Simulation summary

formula  symmetry  system  functional  remark  result
face-centered cubic metallic rhodium  -  Ir_Rh defect  r²SCAN  the same calculation in PBEsol missed its lab check  relaxation volume 0.4 Å³; slope of the formation energy with tensile biaxial strain in the (111) plane -12 meV/%; slope of the formation energy with tensile strain under uniaxial stress along [100] -3 meV/%
rhombohedral MoAl₅  R-3c  Va_Al defect, the 18e Al site  r²SCAN  -  relaxation volume (192-site supercell) -4.4 Å³; distance from the vacant site to the nearest Al atom 2.54 Å
cubic Y2O3  Ia-3  interstitial O, in its lowest form at each charge  HSE  not checked against measurements  relaxation volume (charge -2, Fermi level at the valence band top) 11.2 Å³; relaxation volume (charge -2, Fermi level at the conduction band bottom) 1.9 Å³; slope of the formation energy with tensile biaxial strain in the (001) plane (charge -2, Fermi level at the valence band top) -106 meV/%; slope of the formation energy with tensile strain under uniaxial stress along [110] (charge -2, Fermi level at the valence band top, minimum over orientations) -55 meV/%; slope of the formation energy with tensile strain under uniaxial stress along [110] (charge -2, Fermi level at the valence band top, maximum over orientations) -30 meV/%
tetragonal rutile tin(IV) oxide  -  Mnᵢ defect, in the lowest form on its migration path  r²SCAN  not checked against measurements  relaxation volume (charge +3, Fermi level at the valence band top) 10.4 Å³; relaxation volume (charge +3, Fermi level at the conduction band bottom) 36.1 Å³
zinc-blende AlAs  F-43m  interstitial O, in the lowest form on its migration path  HSE  a rival form or path lies close; not checked against measurements  relaxation volume (charge -2, Fermi level at the valence band top) 2.8 Å³; relaxation volume (charge -2, Fermi level at the conduction band bottom) 9.5 Å³
alpha-quartz silicon(IV) oxide  P3₂21  Oᵢ-Oᵢ associate, in its lowest form at each charge  HSE  not checked against measurements  relaxation volume (charge -1, Fermi level at the valence band top) 41.9 Å³; relaxation volume (charge -1, Fermi level at the conduction band bottom) 25.1 Å³
hexagonal La2O3  P-3m1  interstitial H next to interstitial O, in its lowest form at each charge  HSE  not checked against measurements  relaxation volume (charge -1, Fermi level at the valence band top) 25.3 Å³; relaxation volume (charge -1, Fermi level at the conduction band bottom) 24.5 Å³; slope of the formation energy with tensile biaxial strain in the (001) plane (charge -1, Fermi level at the valence band top) -126 meV/%; slope of the formation energy with tensile strain under uniaxial stress along [100] (charge -1, Fermi level at the valence band top, minimum over orientations) -46 meV/%; slope of the formation energy with tensile strain under uniaxial stress along [100] (charge -1, Fermi level at the valence band top, maximum over orientations) 29 meV/%
TaSi2  P6222  Pt on Si's site  r²SCAN  -  relaxation volume (243-site supercell) 6.1 Å³; distance from the defect atom to the nearest Si atom 2.52 Å; Bader charge of the Pt defect atom -1.39 e
β-trisilicon tetranitride  -  Rhᵢ defect, in its lowest form at each charge  DD-r²SCAN  not checked against measurements  relaxation volume (charge -1, Fermi level at the valence band top) 2.6 Å³; relaxation volume (charge -1, Fermi level at the conduction band bottom) 0.4 Å³; slope of the formation energy with tensile biaxial strain in the (001) plane (charge -1, Fermi level at the valence band top) 38 meV/%; slope of the formation energy with tensile strain under uniaxial stress along [100] (charge -1, Fermi level at the valence band top, minimum over orientations) -5 meV/%; slope of the formation energy with tensile strain under uniaxial stress along [100] (charge -1, Fermi level at the valence band top, maximum over orientations) 25 meV/%
3C-SiC  F-43m  O on C's site next to a vacancy of C, in the lowest form on its migration path  HSE  a rival form or path lies close; not checked against measurements  relaxation volume (charge +2, Fermi level at the valence band top) -2.0 Å³; relaxation volume (charge +2, Fermi level at the conduction band bottom) -2.8 Å³
β-gallia  C2/m  Ptᵢ defect, in the lowest form on its migration path  HSE  a rival form or path lies close; not checked against measurements  relaxation volume (charge +2, Fermi level at the valence band top) 18.8 Å³; relaxation volume (charge +2, Fermi level at the conduction band bottom) 33.7 Å³
monoclinic hafnium dioxide  -  Cᵢ defect, in the lowest form on its migration path  r²SCAN  a rival form or path lies close; not checked against measurements  relaxation volume (charge -2, Fermi level at the valence band top) 13.1 Å³; relaxation volume (charge -2, Fermi level at the conduction band bottom) 11.3 Å³
fluorite-type nickel disilicide  -  Ni_Si defect  RPBE  not checked against measurements  relaxation volume -7.1 Å³; slope of the formation energy with tensile biaxial strain in the (001) plane 36 meV/%; slope of the formation energy with tensile strain under uniaxial stress along [100] 10 meV/%
w-aluminium nitride  -  Zr_Al defect, in its lowest form at each charge  r²SCAN  not checked against measurements  relaxation volume (charge -1, Fermi level at the valence band top) 11.0 Å³; relaxation volume (charge -1, Fermi level at the conduction band bottom) 4.3 Å³; slope of the formation energy with tensile biaxial strain in the (001) plane (charge -1, Fermi level at the valence band top) -401 meV/%; slope of the formation energy with tensile strain under uniaxial stress along [100] (charge -1, Fermi level at the valence band top) -143 meV/%
anatase titanium(IV) oxide  -  Coᵢ defect, in the lowest form on its migration path  GGA-PBEsol  a rival form or path lies close; not checked against measurements  relaxation volume (charge +3, Fermi level at the valence band top) 10.2 Å³; relaxation volume (charge +3, Fermi level at the conduction band bottom) 6.6 Å³
body-centered cubic columbium  -  Fᵢ defect, in the lowest form on its migration path  GGA-PBEsol  this method missed its lab check  relaxation volume 10.9 Å³